Computed values

Compound, Theory, Shortest Mo-Mo distance [Å]
the Σ59 (3 3 10)[1-10] symmetric tilt grain boundary in bcc Mo, r2SCAN, 2.46